collision theory for hard spheres 5 Å across gives the gas-phase oxidative addition IrCp + CH3CH2I → Ir(C2H5)CpI (remark: not checked against measurements; no saddle was found, and the real rate may be far lower; needs a change of spin, so may be far slower; may be far slower at low pressure; backside and radical paths weren't searched) a log10 of the upper limit to the high-pressure rate constant (cm³ molecule⁻¹ s⁻¹) for the singlet pathway at 100 °C of -9.6, a log10 of the upper limit to the high-pressure rate constant (cm³ molecule⁻¹ s⁻¹) for the singlet pathway at 200 °C of -9.6, a log10 of the upper limit to the high-pressure rate constant (cm³ molecule⁻¹ s⁻¹) for the singlet pathway at 300 °C of -9.6 and a log10 of the upper limit to the high-pressure rate constant (cm³ molecule⁻¹ s⁻¹) for the singlet pathway at 400 °C of -9.5.
r2SCAN+rVV10 predicts that a bilayer of GaSe-type GaInS2 (S-In-Ga-S from the bottom) on SnS2 midway between AbC AbbA and AbC BccB stacking (sites labeled bottom to top, uppercase for anions and lowercase for cations, strained to the same lattice parameter) (remark: not checked against measurements) has an energy relative to AbC AbbA stacking of 13.24 meV per unit cell, a vertical distance between the nearest atomic planes of adjacent layers of 3.196 Å and an electrostatic potential difference (vacuum above minus vacuum below) of 432.2 mV.
DD-PBE0 on HSE06 geometries predicts that a manganese dopant on a tin site in rutile SnO<sub>2</sub> (charge 0, spin 3/2, about D2h symmetry, nucleus: Sn with 6 O at 2.06 to 2.09 Å, 3.69 Å from the atom with the most spin, mean of 4 alike) has a Voronoi atomic spin population ρ of 0.001 electrons.
harmonic transition-state theory on r2SCAN+rVV10//rev-vdW-DF2 gives *CH<sub>3</sub>N(CH<sub>2</sub>)CH<sub>2</sub> → *CH<sub>2</sub>N(CH<sub>2</sub>)CH<sub>2</sub> + *H over Pt(111) (remark: the same calculation in rev-vdW-DF2 missed its lab check on barriers) a log10 of the forward rate constant in s⁻¹ at 200 °C of 7.3, a log10 of the forward rate constant in s⁻¹ at 300 °C of 8.4, a log10 of the forward rate constant in s⁻¹ at 400 °C of 9.2 and a log10 of the reverse reaction rate per site in s⁻¹ at unit coverages and 300 °C of 3.5.
rev-vdW-DF2//r2SCAN+rVV10 gives the reaction Sn (adatom) + Si (top layer) → Sn (top layer) + Si (adatom) (an adatom's exchange into the top layer) on clean (2×1)-reconstructed Si<sub>0.75</sub>Ge<sub>0.25</sub>(001) under −1.0% epitaxial strain, matched to Si (2.36 nm² supercell) (remark: not checked against measurements; a spin crossing wasn't calculated; its electronic state is in doubt; one random arrangement of the alloy) an activation energy (largest minimum-to-saddle rise) of 1.36 eV and an E<sub>a</sub>,rev (largest minimum-to-saddle rise) of 1.11 eV.
HISS gives interstitial O near the interface of ZrO2/SiO2 on Si(001) (4.7 Å into the amorphous ZrO2 from interface 3, the second interface of SiO2 with ZrO2, bonded to 1 Si + 2 Zr at charge -2) (remark: one site in one model; shallow levels aren't counted; includes a wider rearrangement of the stack; the defect moves or rebonds away from this site) a q for all E<sub>F</sub> within the Si band gap of -2 e.
r2SCAN+rVV10 gives a ferroelectric o-phase (Pca21) Hf<sub>0.5</sub>Zr<sub>0.5</sub>O<sub>2</sub> (001) layer between two grounded Nb-terminated NbN (111) contacts (8 cation planes thick, ordered alloy, rock-salt NbN strained to fit the film, abrupt single-domain model, polarization counted from cubic fluorite, polarized from bottom to top, with one O moved from the film's outermost layer into the electrode at the bottom interface, one per 79 Å², neutral cell, planes counted from the interface that the polarization points away from) (remark: not checked against measurements; an electrode reconstructed; the defect may be spread over several sites) a polar cation–anion off-centring along the film normal in cation layer 2 of 0.25 Å, a polar cation–anion off-centring along the film normal in cation layer 3 of 0.26 Å, a polar cation–anion off-centring along the film normal in cation layer 4 of 0.26 Å, a polar cation–anion off-centring along the film normal in cation layer 5 of 0.26 Å, a polar cation–anion off-centring along the film normal in cation layer 6 of 0.26 Å and a polar cation–anion off-centring along the film normal in cation layer 7 of 0.25 Å.
ωB97M-V/SMD//B3LYP-D4 with 12 explicit outer waters gives Al(C<sub>3</sub>H<sub>2</sub>O<sub>4</sub>)<sub>3</sub>³⁻ (aq) (octahedral, singlet, ligand bound by 6 carboxyl O; ligand, in any protonation state: malonate) a net IAO charge on the outer-sphere waters of -0.72 e.